superlattice of alternating rutile TiO2 and SnO2 layers in the (001) orientation, alternating layers 7 and 1 cation planes thick, mechanically free by DFT (LDA) (remark: not checked against measurements) => energy relative to 0.875 rutile TiO2 + 0.125 rutile SnO2 39.7 meV per formula unit